Calculated properties

K₂Cu₂TiSe₄ (P222) (gap: HSE06, wavelength: 589, thickness: 500) was studied in r²SCAN with independent particles and HSE06's gap, where its electronic contribution to the relative permittivity at the independent-particle level equals 6.07.

AgSnF₆ (P-1) was studied in r2SCAN, where its largest transfer integral within the frontier d-band manifold equals 0.044 eV, its variation in orbital energy among the frontier d orbitals equals 0.00 eV, its bandwidth W of the frontier d band equals 0.33 eV and its dimensionality of the strong-hopping network equals 1.

CoNi₃N (Pm-3m) was studied in r2SCAN, where its mean atomic volume equals 10.2 Å3/atom.

Within r2SCAN, NiPd₄Cu₃ (Im-3m) (no spin) is found to have a mean atomic volume of 13.1 Å3/atom.

Cd(OH)₂·H₂O (Cm) was studied in r²SCAN+D4, where its ΔE vs. competing phases equals 31 meV per atom.

Within r2SCAN, KTcAuH₉ (Imm2) is found to have an E_f of -0.07 eV atom⁻¹.

Sr2CuMnO5 (Pmmm) was studied in r²SCAN+U, where its maximum atomic magnetic moment μ_max equals 2.60 Bohr magnetons, its saturation magnetization equals 0.00 T, its absolute value of the spin polarization at E_F equals 0.0 % and its energy advantage of parallel spin alignment over the best alternative arrangement equals -48 meV per magnetic atom.

Th₃RuPt₂Al₃ (P-62c) was studied in r2SCAN, where its calculated band gap E_g equals 0.00 eV.

Within r2SCAN, Cs₂CrO₂ (Cmcm) is found to have an E_f of -1.50 eV atom⁻¹.

Within r²SCAN+U, AlVMo2O6 (R32) is found to have a maximum atomic magnetic moment μ_max of 1.68 Bohr magnetons, a saturation magnetization of 0.00 T and an energy advantage of parallel spin alignment over the best alternative arrangement of -256 meV per magnetic atom.

Within HSE06, Na₂C₂O₅ (Imm2) is found to have a net magnetization of 0.00 μ_B/atom.

Within HSE06, rubidium lead trichloride (RbPbCl₃) (Amm2) is found to have a calculated band gap E_g of 3.53 eV.

Cs3LiSn4 (P21) was studied in r2SCAN, where its E_f equals -0.40 eV atom⁻¹.

Within r²SCAN+U, barium manganate(V) (Ba₃Mn₂O₈) (R-3m) is found to have a first-stage gravimetric O₂ release capacity of 1.6 %.

Within r2SCAN, CsCrO3F (Cc) is found to have a D_calc of 3.57 g/cm3, a ΔE vs. competing phases of -11 meV per atom and an E_coh per atom of 4.47 eV atom⁻¹.

Within r²SCANh, RbKNb₂O₆ (Cm) is found to have a mean atomic volume of 13.2 Å3/atom.

cesium auride (CsAu) (Fm-3m) was studied in r²SCAN+rVV10, where its E_f equals -0.21 eV atom⁻¹.

Within r2SCAN, K₂ZnPH (I4mm) is found to have a D_calc of 1.96 g/cm3 and an E_coh per atom of 1.98 eV atom⁻¹.

Cs4SrSb2 (R-3m) was studied in PBE, where its E_f equals -0.39 eV atom⁻¹.

Within r2SCAN, YCuTe2 (R-3m) is found to have a mean atomic volume of 26.7 Å3/atom.

Within HSE06, CaGa2Se4 (Cc) is found to have a calculated band gap E_g of 3.09 eV.

Cs₅(N₃)Se₂ (I4/mcm) was studied in r2SCAN, where its mean atomic volume equals 41.9 Å3/atom.

Mn₃FeGaS₆ (P6₃) was studied in HSE06, where its maximum atomic magnetic moment μ_max equals 4.25 Bohr magnetons and its saturation magnetization equals 0.00 T.

Cu₃ScSe₃ (P-31m) was studied in HSE06, where its calculated minimum direct band gap equals 1.80 eV.